## calcium borophosphate (P3₁21, trigonal)
PBEsol results
me*: 0.52 m0

## ordered Zr₀.₅Ti₀.₅Si₂ (P1̄, triclinic)
PET-OMAD-S (machine-learned potential) results
cell volume per atom: 15 A^3/atom

## perovskite cesium calcium hydride
r2SCAN results
me*: 0.47 m0

## Cd₃PbTe₄ (R3m, rhombohedral)
r2SCAN results
me*: 0.19 m0

## ScMo2B6 (P6/mmm)
HSE06 results
density of electronic states g(E) within roughly 0.4 eV on either side of the Fermi level: 0.325 states/eV per atom
polycrystalline shear modulus in the Voigt-Reuss-Hill approximation: 210.2 GPa
aggregate Young's modulus Y (VRH): 506.5 GPa
elastic modulus C11: 626.6 GPa
elastic modulus C12: 109.4 GPa
elastic modulus C13: 179.1 GPa

## Ba₄PTe₂Br (I4/mmm, tetragonal)
HSE06 results
calculated E_gap: 1.6 eV

## NbCo3 (I4/mmm), at 6 GPa
optPBE-vdW results
orbital magnetic moment of the most magnetic element: 0.027 Bohr magnetons

## silver cyanide (R3m, rhombohedral), under biaxial strain of +0.5% in the (112̄0) plane
TPSSh results
calculated E_gap: 4.3 eV

## Sn₃Pd₈ (C2/m, monoclinic)
PBEsol results
lowest zone-center optical phonon frequency (negative if imaginary): 49.30 cm^-1

## Ir₄Fe₁₁Mn (Pm3̄m, cubic), under biaxial strain of +1.6% in the (001) plane
r2SCAN results
net spin moment: 2.4 μB per atom

## Li2ZnTi3O8 (P213), +0.8% biaxial strain in the (001) plane
HSE06 results
calculated lowest direct band-gap energy E_dir: 4.936 eV

## ScCd₂CuTe₄ (Aem2, orthorhombic)
r2SCAN results
cell volume per atom: 33 A^3/atom

## SnBeLi₂Se₄ (I4̄, tetragonal), under 1 GPa pressure
GLLB-SC results
orientationally averaged effective hole mass (harmonic average): 0.641 m0

## MnCuO₂ (P1̄, triclinic), uniaxially strained by +2% along [100]
r2SCAN results
calculated E_gap: 0.7 eV

## TaZr₂HfSe₈ (P2/m, monoclinic), uniaxially strained by +2.4% along [100]
optB88-vdW results
density of electronic states g(E) within roughly 0.4 eV on either side of the Fermi level: 0.335 states/eV per atom
elastic strain energy: 4.930 meV/atom
uniaxial normal stress (compression negative): 2.586 GPa

## SbBi3 (Im-3m)
MACE-MPA-0 (machine-learned potential) results
remark: without LO-TO splitting
highest Γ-point phonon frequency: 27 cm^-1

## HfTa2Zn3 (P4/mmm)
r2SCAN results
cell volume per atom: 16 A^3/atom

## Al₃CuCo₂ (P3m1, trigonal)
PBEsol+DMFT results
largest paramagnetic-state d-shell local moment at long times: 1.174 Bohr magnetons
maximum instantaneous local moment of a d shell: 1.723 Bohr magnetons
quasi-particle mass in units of the bare band mass: 2.711

## Mn₃Cr (Pm3̄m, cubic)
HSE06 results
cell volume per atom: 11 A^3/atom

## AlNi₂Hf₂As (I4̄2d, tetragonal), uniaxially strained by -1% along [001]
r2SCAN+rVV10 results
cell volume per atom: 16 A^3/atom

## ZnHg₅STe₅ (P3m1, trigonal)
HSE06 results
remark: doubtful: it includes the strain energy of another functional's geometry
heat of formation: -0.3 eV atom⁻¹

## C4H9NO4Se (Pc)
PET-OMat-S+D3(BJ) (machine-learned potential) results
cell volume per atom: 10 A^3/atom

## InPd₅Sc₄ (P4/mmm, tetragonal)
PBEsol results
density of electronic states g(E) within roughly 0.2 eV on either side of the Fermi level: 0.633 states/eV per atom
polycrystalline shear modulus in the Voigt-Reuss-Hill approximation: 41.22 GPa
aggregate Young's modulus Y (VRH): 111.5 GPa
elastic modulus C11: 167.4 GPa
elastic modulus C12: 106.0 GPa
elastic modulus C13: 105.7 GPa

## RhCoFeV (Pmmm, orthorhombic)
PBEsol results
remark: without LO-TO splitting
highest Γ-point phonon frequency: 266 cm^-1